hafnium zirconate (Pc, no. 7), point defect Sr_Hf, polar orthorhombic phase, Hf and Zr in alternate (001) planes, charge -1, spin 1/2, about C1 symmetry, nucleus: Zr with 7 O at 2.03 to 2.29 Å, 4.01 Å from the atom with the most spin by DD-PBE0 on HSE06 geometries (remark: this charge is never the stable one; the isotropic part is numerically unsure by about 3 MHz; the isotropic part lacks core polarization) → ⁹¹Zr isotropic hyperfine coupling constant -15.8 MHz
α-quartz silicon(IV) oxide (P3221, no. 154), Li_i-Zr_Si associate, charge 0, spin 1/2, about C2 symmetry, nucleus: Zr with 4 O at 1.95 to 2.08 Å, part of the defect and with the most spin by DFT-HSE06 (remark: hardly checked against measurements for such a metal; much of the isotropic part may be the PAW potential's error; the isotropic part is numerically unsure by about 3 MHz; the orbital term is left out, and may be large; the isotropic part lacks core polarization) → ⁹¹Zr isotropic hyperfine coupling constant -242 MHz
m-zirconium(IV) oxide, Cl_O-Al_Zr associate, charge -1, spin 1/2, on the O site with 3 Zr at a mean 2.09 Å, about C1 symmetry, nucleus: Zr with 7 O at 2.05 to 2.30 Å, 3.29 Å from the atom with the most spin by PBEsol on HSE06 geometries (remark: hardly checked against measurements for such a metal; much of the isotropic part may be the PAW potential's error; the isotropic part is numerically unsure by about 3 MHz; the orbital term is left out, and may be large; the isotropic part lacks core polarization) → ⁹¹Zr isotropic hyperfine coupling constant 8.76 MHz
tetragonal zirconium(IV) silicate (I41/amd, no. 141), point defect V_O, charge +1, spin 1/2, about Cs symmetry, nucleus: Zr with 7 O at 2.08 to 2.23 Å, 3.13 Å from the atom with the most spin by DD-PBE0 on HSE06 geometries (remark: this charge is never the stable one; the isotropic part is numerically unsure by about 3 MHz; the isotropic part lacks core polarization) → ⁹¹Zr isotropic hyperfine coupling constant 6.54 MHz
cubic diindium trioxide, Zr_In-Mg_In associate, charge +1, spin 1/2, on the In site with 6 O at a mean 2.18 Å and the In site with 6 O at a mean 2.19 Å, about C1 symmetry, nucleus: Zr with 6 O at 2.05 to 2.20 Å, part of the defect, 4.98 Å from the atom with the most spin by r2SCAN on HSE06 geometries (remark: the isotropic part is numerically unsure by about 3 MHz; the isotropic part lacks core polarization; in a test radical the isotropic part was over 25% off the all-electron value) → ⁹¹Zr isotropic hyperfine coupling constant 0.00 MHz
hexagonal La2O3 (P-3m1), Zr on La's site next to a vacancy of O, charge -2, spin 3/2, on the O site with 4 La at a mean 2.39 Å, about C3v symmetry, nucleus: Zr with 3 O at 2.06 Å, part of the defect, 3.42 Å from the atom with the most spin by DD-PBE0 on HSE06 geometries (remark: hardly checked against measurements for such a metal; the isotropic part is numerically unsure by about 3 MHz; the isotropic part lacks core polarization) → ⁹¹Zr isotropic hyperfine coupling constant 55.5 MHz
HfO2 (Pca21), F on O's site next to Zr on Hf's site, charge 0, spin 1/2, on the O site with 3 Hf at a mean 2.10 Å, about C1 symmetry, nucleus: Zr with 6 O at 2.10 to 2.38 Å and 1 F at 2.21 Å, part of the defect and with the most spin by DD-PBE0 on HSE06 geometries (remark: hardly checked against measurements for such a metal; much of the isotropic part may be the PAW potential's error; the isotropic part is numerically unsure by about 3 MHz; the electron may be partly the host's own; the orbital term is left out, and may be large; the isotropic part lacks core polarization) → ⁹¹Zr isotropic hyperfine coupling constant 101 MHz
α-Al2O3 (R-3c), Cl on O's site next to Zr on Al's site, charge 0, spin 1, about C1 symmetry, nucleus: Zr with 5 O at 2.11 to 2.31 Å and 1 Cl at 2.35 Å, part of the defect and with the most spin by PBEsol on HSE06 geometries (remark: hardly checked against measurements for such a metal; the ground state is unsure; much of the isotropic part may be the PAW potential's error; the isotropic part is numerically unsure by about 3 MHz; the orbital term is left out, and may be large; the isotropic part lacks core polarization) → ⁹¹Zr isotropic hyperfine coupling constant 70.2 MHz